Relaxed structures from a DFT study of Y on Hf's site near the interface of amorphous HfO2 on amorphous InGaZn4O7

They can include metastable forms and reference structures, such as a clean host or a free molecule. Learned potentials proposed many of the starting structures, and made any amorphous part.

A periodic cell (Ga22Hf79In22O314YZn88, net moment 1 μB), relaxed in HSE06:
526
Lattice="11 11 0 -11 11 0 0 0 26.5684" pbc="T T T"
O -6.608 8.608 0.12
O 4.379 8.611 0.144
O -0.055 7.104 0.544
O -0.055 18.111 0.55
O 2.935 6.48 0.66
O 2.945 17.475 0.652
In 1.469 2.499 0.833
In 1.474 13.508 0.849
O -4.222 8.96 0.9
O 6.769 8.956 0.911
O -1.281 9.489 0.88
O -1.289 20.492 0.866
Zn 0.164 21.774 1.04
Zn -3.66 7.092 1.098
Zn 0.165 10.78 1.053
Zn -3.66 18.089 1.105
O -4.834 5.538 1.319
O -4.838 16.537 1.32
Zn -8.146 8.37 1.412
Zn -5.09 12.775 1.402
Zn 5.9 12.78 1.421
O 1.28 4.459 1.452
Zn 2.853 8.363 1.454
O -9.147 9.956 1.528
O 1.856 9.958 1.525
O -5.845 10.967 1.501
O 5.157 10.967 1.518
O 1.296 15.469 1.468
In -3.01 10.497 1.562
In 7.979 10.498 1.561
O -0.132 1.573 2.011
Zn 4.419 6.035 1.969
O -0.127 12.578 2.021
Zn 4.416 17.02 1.959
Zn -0.828 7.912 2.175
Zn -7.68 11.062 2.163
Zn 3.32 11.063 2.175
Zn -0.831 18.918 2.179
O -3.172 12.415 2.288
O 7.822 12.419 2.282
Zn 5.533 9.137 2.494
Zn -5.462 9.155 2.477
O -8.373 12.866 2.459
O 2.629 12.87 2.475
O -5.584 14.2 2.586
O 5.404 14.218 2.592
O -2.104 4.108 2.685
Zn -4.083 4.36 2.701
O -2.105 15.11 2.684
Zn -4.085 15.358 2.699
Ga -1.694 2.347 2.757
O -2.567 7.227 2.776
Ga -1.693 13.351 2.759
O -2.566 18.23 2.781
O -6.761 7.814 2.851
O 4.228 7.803 2.888
Zn 1.479 5.162 3.193
Zn 1.484 16.169 3.213
O 3.459 5.408 3.601
O -3.955 9.947 3.566
O 7.049 9.943 3.568
O 3.463 16.429 3.619
Zn 0.99 1.837 3.706
O 0.119 6.494 3.659
Zn 0.992 12.847 3.722
In -7.258 14.207 3.716
In 3.744 14.206 3.739
O 0.118 17.492 3.666
O -0.743 9.158 3.922
O -0.736 20.159 3.917
O -7.014 10.577 4.014
O 3.978 10.587 4.031
In -1.949 5.688 4.117
In -1.954 16.689 4.12
O 1.731 3.518 4.422
Zn -2.791 8.645 4.391
Zn 8.209 8.649 4.407
Zn -5.218 11.23 4.386
Zn 5.782 11.194 4.413
O 1.74 14.529 4.44
O -1.039 1.869 4.496
O -1.035 12.875 4.497
O -3.901 4.87 4.624
Ga 3.612 7.031 4.612
O 2.186 8.347 4.59
O -3.909 15.877 4.618
Ga 3.654 18.079 4.555
O 2.195 19.338 4.601
Zn -0.86 10.937 4.71
Zn 10.134 10.931 4.719
Ga 0.404 7.94 4.773
Ga 0.404 18.939 4.774
O -5.986 13.08 5.035
O 5.025 13.069 5.046
O -9.726 11.299 5.093
O 1.271 11.299 5.1
Ga -8.265 10.029 5.169
Ga 2.73 10.023 5.18
Zn -4.636 14.368 5.493
Zn 6.369 14.361 5.493
O -2.711 7.183 5.659
O -5.942 7.391 5.689
O 5.04 7.381 5.715
O -2.723 18.183 5.665
Zn 1.054 4.672 5.896
O -0.95 4.95 5.854
Zn 1.04 15.67 5.921
O -0.961 15.948 5.859
Zn -1.432 3.051 6.091
Zn -4.469 6.143 6.076
O -2.097 10.442 6.11
O 8.903 10.423 6.119
Zn -1.432 14.051 6.094
Zn -4.478 17.148 6.074
O 2.382 6.08 6.231
O 2.345 17.065 6.323
O 6.006 10.828 6.404
O -4.987 10.87 6.38
Ga 1.187 1.343 6.645
O 0.092 7.932 6.58
O 0.066 18.928 6.573
Zn -5.636 8.999 6.731
Ga 1.195 12.331 6.659
O -3.231 13.433 6.739
O 7.771 13.413 6.745
Zn 5.317 8.95 6.832
Zn -6.331 12.328 6.771
Zn 4.683 12.299 6.776
O 0.465 2.987 6.923
O -7.688 9.514 6.876
O 3.272 9.489 6.9
Ga -3.314 11.527 6.936
O 0.463 13.972 6.928
O -5.637 15.511 6.889
O 5.368 15.516 6.897
Ga 7.679 11.497 6.951
In -1.525 6.558 7.308
Zn -0.825 9.569 7.334
In -1.542 17.559 7.316
O -8.148 12.134 7.4
O 2.866 12.114 7.403
Zn -0.82 20.563 7.363
Zn 3.718 5.325 7.469
Zn 2.019 7.676 7.546
Zn 3.708 16.292 7.484
Zn 1.961 18.624 7.57
O 0.129 0.285 7.719
O 0.138 11.271 7.729
O -3.348 5.516 7.976
O -3.37 16.542 7.994
O -4.651 8.344 8.33
O 6.286 8.339 8.429
In -4.422 14.688 8.432
In 6.594 14.651 8.418
Ga -8.328 10.454 8.456
Ga 2.675 10.453 8.498
O 5.258 13.014 8.514
O -5.769 13.052 8.51
Zn 0.639 3.889 8.718
O -0.326 5.574 8.738
O -1.636 8.397 8.714
O -3.307 11.277 8.746
Zn 0.652 14.886 8.717
O -0.32 16.569 8.724
O 3.502 6.884 8.782
O 7.709 11.254 8.76
O -1.615 19.395 8.753
O 1.469 20.079 8.831
O 2.599 4.158 8.915
O 1.483 9.077 8.888
O 2.619 15.14 8.901
O 3.497 17.887 8.872
Zn -7.685 13.37 9.222
Zn 3.339 13.353 9.208
Ga 0.274 0.917 9.448
Zn -6.357 8.353 9.421
Ga 0.265 11.924 9.456
In -4.229 6.446 9.59
O -6.782 10.254 9.564
O 4.204 10.251 9.633
Zn -5.243 11.55 9.582
Zn 5.768 11.513 9.618
In -4.262 17.499 9.609
Zn 4.57 8.314 9.673
O -0.293 2.582 9.823
In 7.709 9.345 9.831
In -3.325 9.361 9.778
O -8.926 11.764 9.826
O 2.067 11.796 9.826
O -0.289 13.595 9.823
O -5.642 15.939 10.045
O 5.372 15.9 10.021
In -0.133 8.932 10.225
In -0.068 19.936 10.277
In 3.307 5.548 10.43
O -0.885 10.88 10.374
O 10.152 10.885 10.412
Zn -2.754 12.37 10.443
Zn 8.294 12.382 10.421
O -3.642 14.14 10.406
O 7.396 14.142 10.4
In 3.324 16.487 10.446
Ga -0.719 5.915 10.473
Ga -0.726 16.919 10.453
O -4.918 7.97 10.814
O -2.562 6.113 10.892
O 6.226 8.05 10.935
O -2.566 17.123 10.87
O 4.08 13.133 11.05
O 0.529 18.119 11.049
O 0.474 7.166 11.075
O -4.111 11.004 11.086
O 6.961 11.026 11.113
O -6.956 13.127 11.068
Zn -5.444 14.376 11.364
Zn 5.597 14.367 11.359
O -2.101 8.89 11.457
In -7.609 10.996 11.505
In 3.344 11.046 11.549
O -2.011 19.873 11.501
O 3.735 7.319 11.606
Zn -2.583 15.283 11.64
Zn -2.537 4.265 11.653
O -0.52 4.549 11.715
O -0.581 15.573 11.719
Zn -0.201 2.603 11.784
Zn -0.222 13.651 11.779
O -9.333 9.765 11.863
O 1.597 9.947 11.98
O 2.405 4.7 12.137
Zn 2.025 8.082 12.077
O 2.295 15.641 12.085
O 3.735 17.875 12.092
Zn 2.079 18.909 12.103
Zn -1.573 10.631 12.223
Zn 9.379 10.643 12.241
O -1.91 12.62 12.285
O 9.095 12.637 12.319
Zn 2.766 13.72 12.425
Zn -2.725 7.421 12.534
Ga -5.816 7.954 12.493
O -6.275 9.71 12.512
Zn -8.257 13.656 12.469
Zn -2.738 18.397 12.519
Ga 5.169 8.044 12.584
O 4.758 9.849 12.605
Zn -4.67 10.804 12.944
O 1.039 1.704 12.954
Zn 6.41 10.863 12.961
O 1.034 12.907 13.006
Zn 0.642 5.495 13.058
Zn 0.549 16.496 13.066
O -5.815 15.024 13.176
O 5.168 15.042 13.161
O 6.506 7.042 13.431
O -4.501 7.069 13.434
Zn -9.931 10.762 13.477
O -7.184 11.889 13.459
O 3.744 12.033 13.472
O -2.795 4.147 13.576
O -2.803 15.12 13.572
Zn 3.504 16.164 13.616
O 1.442 7.222 13.7
Zn 1.033 10.935 13.71
Zn 3.499 4.955 13.776
O -4.443 12.623 13.793
O 6.599 12.666 13.841
O 1.373 18.214 13.765
O -1.51 6.772 13.896
O -0.806 10.018 13.871
Ga -2.725 13.285 13.853
Ga 8.325 13.325 13.906
O -1.465 17.691 13.876
O -0.783 21.032 13.887
Zn -4.501 5.115 13.996
Zn -4.499 16.101 14.01
Zn -0.24 8.165 14.289
O -3.845 9.617 14.292
O 7.193 9.621 14.278
Zn -0.297 19.157 14.344
O 2.992 3.136 14.41
O 2.983 14.284 14.428
O -0.049 4.49 14.626
O 4.512 8.241 14.645
Zn 4.08 10.341 14.603
O -0.043 15.329 14.646
Zn -6.967 10.326 14.686
Hf -6.171 13.256 14.71
Hf 4.838 13.298 14.687
O -6.551 8.341 14.778
O 2.196 9.813 14.919
O -8.949 9.951 14.988
Hf 1.168 13.761 15.006
Y 0.984 2.684 15.068
O -1.568 1.592 15.202
O -1.709 12.548 15.188
Hf -1.71 5.345 15.342
Hf -1.717 16.282 15.343
O 3.124 5.838 15.437
Hf 2.566 7.782 15.373
Hf -2.262 10.357 15.376
Hf 8.746 10.362 15.385
O 3.091 16.849 15.442
Hf 2.559 18.779 15.395
Hf -4.495 7.902 15.523
Hf 6.502 7.871 15.51
O -3.75 5.945 15.622
O 0.967 11.935 15.63
O -3.716 16.935 15.63
O 4.791 11.747 16.021
O -5.841 14.834 16.018
O 5.124 14.841 16.029
O 0.636 7.949 16.112
O -2.551 8.393 16.138
O -6.239 11.742 16.076
O -2.529 19.383 16.103
O -2.771 3.81 16.246
O -2.787 14.794 16.248
O 0.63 19.015 16.175
O 7.566 11.524 16.539
O 0.989 1.158 16.567
O -0.736 10.024 16.6
O -3.458 11.479 16.571
O -0.766 21.033 16.646
O 1.853 14.38 16.834
O 1.92 3.507 16.928
Hf 1.315 10.325 16.873
O -5.645 6.577 17.019
O 5.367 6.59 17.002
O -5.13 9.119 17.025
O 5.867 9.14 16.971
Hf -9.735 10.2 16.977
Hf 3.445 4.744 17.132
Hf 3.406 15.702 17.125
O -1.173 17.051 17.126
O -1.195 6.068 17.162
O -8.111 8.773 17.194
O 2.901 8.78 17.172
Hf -2.255 13.088 17.223
Hf 8.753 13.112 17.259
Hf -4.393 4.741 17.377
Hf -4.382 15.72 17.386
Hf -0.896 8.072 17.452
Hf -0.953 19.042 17.473
Hf -5.147 11.087 17.695
Hf 5.855 11.105 17.667
O -0.71 3.534 18.056
O 1.957 11.734 18.088
O -0.747 14.529 18.07
Hf -6.524 7.937 18.193
Hf 4.474 7.953 18.176
O -8.87 11.577 18.326
O -0.85 12.043 18.302
O -3.747 13.865 18.33
O 7.239 13.873 18.327
O -0.908 1.061 18.398
Hf 0.925 2.336 18.419
O 3.009 6.268 18.396
O 2.979 17.248 18.361
Hf 0.911 13.331 18.524
O -6.094 15.261 18.512
O 4.881 15.27 18.495
O 0.348 9.398 18.623
O 0.306 20.365 18.673
O -3.326 5.83 18.762
O -3.31 16.832 18.753
O -2.231 8.667 18.932
O 4.732 9.901 18.944
O -2.275 19.666 18.925
O -6.267 9.886 18.98
O -3.516 11.282 19.032
O 7.464 11.288 19.023
Hf -1.441 5.131 19.196
O -5.899 12.497 19.236
O 5.084 12.498 19.212
Hf -1.447 16.102 19.216
O 2.307 14.806 19.251
O 2.294 3.777 19.352
O 0.306 6.858 19.355
O 0.291 17.85 19.374
Hf -1.649 10.616 19.576
Hf 9.32 10.614 19.603
O -5.379 7.429 19.841
O 5.618 7.437 19.835
Hf 1.838 5.663 20.131
Hf -6.825 14.235 20.103
Hf 4.177 14.23 20.086
Hf 1.838 16.669 20.117
Hf -3.344 7.684 20.293
Hf 7.643 7.678 20.309
Hf -3.806 12.985 20.326
Hf 7.189 12.988 20.338
O -2.341 3.61 20.353
Hf 1.048 8.755 20.37
O -2.358 14.631 20.385
Hf 1.045 19.743 20.417
O 0.622 1.974 20.477
O -8.623 10.314 20.527
O 0.616 12.992 20.519
O 2.381 10.305 20.563
Hf -6.645 10.967 20.574
Hf 4.339 10.963 20.551
O -0.073 4.68 20.739
O 2.708 7.574 20.712
O 2.727 18.568 20.676
O -0.07 15.663 20.751
O -2.026 6.394 20.934
O -2.028 12.122 20.852
O 8.944 12.102 20.902
O -0.138 10.329 21.048
O -2.032 17.394 20.95
O -5.106 14.409 21.125
O 5.884 14.422 21.108
O -0.145 21.322 21.066
O 3.602 5.038 21.221
O -7.663 12.653 21.196
O 3.321 12.66 21.174
O 3.567 15.994 21.209
O -2.658 9.51 21.293
O 8.325 9.498 21.296
O -4.842 11.509 21.442
O 6.131 11.511 21.437
Hf -0.969 2.72 21.535
Hf -0.997 13.729 21.581
Hf 4.673 7.347 21.674
Hf -6.315 7.375 21.683
Hf -9.433 11.719 21.811
Hf 1.572 11.708 21.834
O -6.295 9.436 21.901
O 4.692 9.427 21.879
O -0.056 7.969 22.064
O -0.066 18.969 22.086
O -4.294 7.974 22.157
O 6.687 7.973 22.169
O 1.391 5.91 22.332
O 1.389 16.923 22.329
Hf -0.79 5.877 22.471
Hf -0.794 16.881 22.484
O -5.259 5.885 22.656
O 5.754 5.873 22.666
Hf -4.402 10.025 22.715
Hf 6.552 10.029 22.725
O -3.147 13.524 22.675
O 7.803 13.521 22.67
Hf -1.115 9.846 22.849
Hf 9.849 9.85 22.85
O -0.157 1.153 22.93
O -0.163 12.149 22.945
O 1.737 3.255 22.958
O -9.345 9.696 22.975
O 1.596 9.723 23
O 1.728 14.247 22.971
Hf -4.46 15.056 22.981
Hf 6.523 15.062 22.981
O -0.711 3.917 23.177
Hf 2.959 4.676 23.158
O -0.707 14.929 23.21
Hf 2.945 15.671 23.152
O -2.728 5.476 23.439
O 3.567 7.253 23.374
Hf 1.542 7.702 23.438
O 3.559 18.258 23.371
O -2.727 16.477 23.453
Hf 1.53 18.698 23.467
O -2.718 10.868 23.565
O 8.255 10.867 23.565
O -6.38 14.474 23.635
O 4.61 14.476 23.639
O -2.165 8.254 23.783
O -8.647 11.986 23.763
O 2.361 11.98 23.776
O -2.183 19.259 23.794
Hf -3.893 7.068 24.097
Hf -3.908 18.065 24.101
O -5.273 11.585 24.236
O 5.709 11.576 24.233
Hf 0.534 2.462 24.471
O -0.032 6.72 24.472
O -4.941 8.882 24.497
O 6.03 8.876 24.508
Hf 0.532 13.462 24.493
O -0.049 17.71 24.486
Hf -3.245 12.494 24.648
Hf 7.741 12.499 24.643
O -0.231 9.669 24.747
O -0.213 20.647 24.713
Hf -6.948 12.87 24.844
Zn -1.869 4.119 24.881
O 2.466 5.66 24.877
Hf 4.049 12.871 24.855
Zn -1.87 15.127 24.906
O 2.449 16.668 24.869
Hf -9.164 10.426 24.966
Hf 1.828 10.426 24.988
O -3.827 14.56 24.974
O 7.172 14.568 24.971
O -1.468 2.083 25.088
O -1.463 13.089 25.111
O -5.407 6.112 25.26
O 5.585 6.114 25.269
O 2.148 8.411 25.257
O 2.147 19.409 25.276
Hf -7.098 7.15 25.47
Hf 3.897 7.16 25.481
O 2.387 2.889 25.58
Hf -1.148 8.086 25.637
O 2.389 13.895 25.593
Hf -1.158 19.088 25.642
O -0.021 4.099 25.716
O -7.345 11.008 25.737
O -0.019 15.096 25.745
O 3.65 11.016 25.759
O -2.809 6.991 25.905
O -2.812 17.986 25.911
O 0.816 0.863 26.034
Hf -5.445 10.175 26.052
Hf 5.544 10.174 26.068
O 0.817 11.873 26.05
O -3.725 11.383 26.315
O 7.268 11.378 26.308
Zn -5.11 15.39 26.263
Zn 5.9 15.391 26.264
Hf 1.081 5.63 26.394
O -5.909 13.592 26.369
O 5.101 13.591 26.374
Hf 1.081 16.634 26.405
